1. ordered AgIn0.5Ga0.5 (R3m): r2SCAN optical reflectivity R at 450 nm 80 %, optical reflectivity R at 550 nm 78 %, optical reflectivity R at 633 nm 80 %, optical reflectivity R at 650 nm 80 %
2. SrZn3In (I4mm): r2SCAN optical reflectivity R at 450 nm 51 %, optical reflectivity R at 550 nm 68 %, optical reflectivity R at 633 nm 65 %, optical reflectivity R at 650 nm 64 %
3. Y3AgAu2 (P4/mmm): r2SCAN optical reflectivity R at 450 nm 28 %, optical reflectivity R at 550 nm 38 %, optical reflectivity R at 633 nm 53 %, optical reflectivity R at 650 nm 57 %
4. CaAg4Sn12 (Im-3): r2SCAN optical reflectivity R at 450 nm 68 %, optical reflectivity R at 550 nm 71 %, optical reflectivity R at 633 nm 75 %, optical reflectivity R at 650 nm 75 %
5. Mg2Rh5GaSi2 (P4/mbm): r2SCAN optical reflectivity R at 450 nm 44 %, optical reflectivity R at 550 nm 51 %, optical reflectivity R at 633 nm 54 %, optical reflectivity R at 650 nm 54 %
6. SrPtSi (P213): r2SCAN optical reflectivity R at 450 nm 52 %, optical reflectivity R at 550 nm 49 %, optical reflectivity R at 633 nm 49 %, optical reflectivity R at 650 nm 48 %
7. Cu5Te6 (C2/m): r2SCAN optical reflectivity R at 450 nm 26 %, optical reflectivity R at 550 nm 70 %, optical reflectivity R at 633 nm 81 %, optical reflectivity R at 650 nm 83 %
8. Sc2Pt3Al (R-3m): r2SCAN optical reflectivity R at 450 nm 53 %, optical reflectivity R at 550 nm 48 %, optical reflectivity R at 633 nm 51 %, optical reflectivity R at 650 nm 53 %